RuFeCS (Pmn21) / PBE / electronic density of states near the Fermi level (within about 0.2 eV): 0.667 states/eV per atom / spin polarisation in the vicinity of the Fermi level: -10.44 % / largest atomic spin magnetic moment: 0.729 μ_B
Sr2Zr2Ir4Ga (C2/m) / WC / electronic density of states near the Fermi level (within about 0.2 eV): 0.587 states/eV per atom
La2Mn2I (P-6m2) / LDA / electronic density of states near the Fermi level (within about 0.2 eV): 1.018 states/eV per atom
HfZrGa (Ima2), on the lattice of HfZrAl / LDA / electronic density of states near the Fermi level (within about 0.2 eV): 0.969 states/eV per atom
HfNbS4, 2D slab, +1% biaxial strain in its plane / PBE / electronic density of states near the Fermi level (within about 0.2 eV): 0.448 states/eV per atom / strain energy per atom: 1.876 meV per atom / mean in-plane 2D stress (positive = tensile): 0.965 N/m
WPBr (P-6m2) / r²SCAN+rVV10 / electronic density of states near the Fermi level (within about 0.2 eV): 0.831 states/eV per atom
AlTaCSi (R3m) / WC / electronic density of states near the Fermi level (within about 0.2 eV): 0.261 states/eV per atom / mean Fermi speed: 6.416 10⁵ m/s
HgZnGaSb2 (P2/m), on the lattice of HgZnGaBi2 / LDA / electronic density of states near the Fermi level (within about 0.2 eV): 0.438 states/eV per atom